r2SCAN meta-GGA run on KAt (Fm-3m), (110) surface, 12.7 Å film finished: surface energy = 0.19 J/m²
MACE-MPA-0 (machine-learned potential) run on Mg4Pd5Cu (P4/mmm, #123) finished: lowest optical phonon at the zone centre (negative if imaginary) = 56.43 cm⁻¹
BEEF-vdW run on Mg8Cd8S4AsTe11 (C2, #5) finished: largest spin moment on one atom = 0.274 μB
r2SCAN meta-GGA run on Ca2Ag5Zn5 (Pmmm, #47), neutral calcium on the silver site (Ca_Ag) (next to 5 Ag, 3 Ca and 4 Zn), 24 atoms per supercell finished: density of states within about 0.4 eV of the Fermi level = 0.406 states/eV per atom
DFT (PBEsol) run on ScAgF4 (P21/c) finished: volume = 14.4 Å³ per atom
r2SCAN meta-GGA run on (100) ordered Ga0.6Al0.4P surface (Imm2, #44), film 3.9 angstroms in thickness finished: surface energy = 0.76 J/m²
r2SCAN meta-GGA run on Mg7In (C2/m, #12), silver substitutional on indium (Ag_In), substitution level 1/4 finished: substitution energy = 0.24 eV
r2SCAN meta-GGA run on AlBNP (Pmc21, #26), oxygen substitutional on nitrogen (O_N), substitution level 1/8 finished: lattice constant a = 3.201 Å, lattice constant b = 5.705 Å, lattice constant c = 5.130 Å, mean distance from the doped site to its 2 nearest neighbours = 1.677 Å, change in volume per atom = 1.207 %
r2SCAN meta-GGA run on Ba6Ga5O (R-3c, #167), neutral barium vacancy defect (Vac_Ba), 24 atoms per supercell (remark: doubtful: a label or description may not fit the structure that was computed) finished: mean outward shift of the defect site's first shell of neighbours = 0.370 Å
PET-MAD-S 1.6+D3(BJ) (machine-learned potential) run on Be2Zn3SSe4 (Cm) finished: bulk modulus = 72 GPa
r2SCAN50 run on ordered Cu2GeTe1.5Se1.5 (P1, #1) finished: onset of strong absorption (10 per μm) = 3.363 eV, reflectance at 589 nm = 24.70 %, refractive index at 589 nm = 2.976, extinction coefficient at 589 nm = 0.000, refractive index at 193 nm = 2.709, extinction coefficient at 193 nm = 1.590
DFT-LDA run on AuAg4Al (Cmmm, #65) finished: density of states within about 0.2 eV of the Fermi level = 0.277 states/eV per atom
HISS+SOC run on (010) orthorhombic-II hafnium oxide surface, film 8.2 angstroms in thickness finished: electron affinity = 2.62 eV [lab value: HfO2 (phase not stated): electron affinity = 2.7 eV]
DFT (PBEsol) run on TaMoCo4Pt2 (Amm2, #38), nickel substitutional on cobalt (Ni_Co) (site 2 of 2), substitution level 1/16 (remark: doubtful: the cells may be in different spin or electronic states, so their differences needn't come from the stated change) finished: density of states within about 0.4 eV of the Fermi level = 0.829 states/eV per atom, spin polarisation near the Fermi level = 0.88 %, net spin moment of the cell = 0.224 μB, largest spin moment on one atom = 0.618 μB
HSE06 hybrid DFT run on Rb2Ag2ZrSe2Te2 (C2, #5), neutral rubidium vacancy defect (Vac_Rb), 36 atoms per supercell finished: theoretical widest gap near the Fermi level = 2.446 eV, theoretical gap between filled and empty levels = 0.000 eV
r2SCAN meta-GGA run on TaMoCo5Pt (P1, #1) (remark: doubtful) finished: volume = 12.4 Å³ per atom